rev-vdW-DF2 run on the reaction Mo(OH)Cl4* + H* → MoCl4* + H2O* on Mo/Si-terminated tetragonal MoSi2(110) (remark: the saddle is only one stage's, and another may be higher; DFT didn't follow the whole path) finished: Mo-O distance in the transition state (breaking bond) = 2.02 Å, O-H distance in the transition state (forming bond) = 1.40 Å, magnitude of the transition state's imaginary frequency (rigid slab) = 1227 cm-1, net Bader charge on the adsorbate in the transition state = -1.15 e, zero-point correction to the forward barrier = -0.06 eV
rev-vdW-DF2 run on reaction MoO2(acac)2* → MoO2(acac)* + acac* on Mo(110) precovered with 11.4 Si per nm², 1.75 nm² cell, acac: acetylacetonate (remark: the barrier may be too high, as the path starts above the reactants' lowest state; DFT didn't follow the whole path) finished: Mo-O distance in the transition state (breaking bond) = 2.17 Å, magnitude of the transition state's imaginary frequency (rigid slab) = 40 cm-1, net Bader charge on the adsorbate in the transition state = -1.76 e, zero-point correction to the forward barrier = -0.04 eV